formula & space group & functional & remark & formation energy [eV/atom] \\
\hline
In2Al4AsPSb4 & Cm & MS0 & - & -0.24 \\
Na3Ba3P2Sb & P-62m & r2SCAN & - & -1.00 \\
GaAlB2N4 & R3m & PBEsol & - & -0.85 \\
RbBiSTe & R3m & PET-OMat-S+D3(BJ) (machine-learned potential) & - & -0.74 \\
RbK3Zn2Se4 & Cm & HSE06 & doubtful: it includes the strain energy of another functional's geometry & -1.17 \\
HfZr3Au8 & Immm & PBEsol & - & -0.63 \\
ZrAuAg & I4mm & HSE06 & doubtful: it includes the strain energy of another functional's geometry & -0.34 \\
LaRuBiO6 & P312 & r2SCAN & - & -1.86 \\
Pd3PtS8 & P-3m1 & r2SCAN+D3(BJ) & - & -0.37 \\
Na3VS2Se2 & Cmm2 & PET-MAD-S 1.6 (machine-learned potential) & - & -1.13 \\
CsH2P & Cm & LDA & - & -0.41 \\
W3Ta4Mo5 & Imm2 & HSE06 & - & -0.12 \\
Hf2ZrAgN & P4/mmm & HSE06 & - & -0.75 \\
Ti2Ge & I4/mmm & RPA@r2SCAN & - & -0.50 \\
Fr2PbCl4 & I4/mmm & r2SCAN & - & -1.88 \\
W2VSi6 & C222 & r2SCAN & - & -0.33 \\